Simulation summary

compound & symmetry & theory & result \\
\hline
MnAg$_3$Au$_4$ & I4/mmm, no. 139 & r2SCAN & elastic constant C$_{11}$ 151 GPa; elastic constant C$_{12}$ 105 GPa; elastic constant C$_{13}$ 116 GPa; elastic constant C$_{33}$ 154 GPa; elastic constant C$_{44}$ 50.3 GPa; elastic constant C$_{66}$ 27.0 GPa \\
Y2Sc2BiP & I4mm & r2SCAN & distance between the nearest scandium and phosphorus atoms 2.81 Å; distance between the nearest yttrium and phosphorus atoms 2.94 Å; distance between the nearest scandium and bismuth atoms 3.09 Å \\